DFT results

Within r2SCAN+rVV10, IrAt3 (C2/m) is found to have a V/N of 35.5 A^3/atom.

monoclinic BaTiSiO5 (No. 15) was studied in r2SCAN, where its V/N equals 13.0 A^3/atom.

triclinic Ni8PdP2 (No. 2) was studied in r2SCAN, where its V/N equals 11.1 A^3/atom.

tetragonal Cs5Se2I (No. 140) was studied in r2SCAN+rVV10, where its V/N equals 45.5 A^3/atom.

orthorhombic Sr5Ga2 (No. 72) was studied in r2SCAN, where its V/N equals 37.1 A^3/atom.

orthorhombic Ti6AuC4 (No. 63) was studied in r2SCAN, where its V/N equals 12.2 A^3/atom.

monoclinic Cs3YU2Se6 (No. 12) was studied in r2SCAN+rVV10, where its V/N equals 33.3 A^3/atom.

Within r2SCAN+rVV10, tetragonal AgSn3Se4 (No. 139) is found to have a V/N of 24.7 A^3/atom.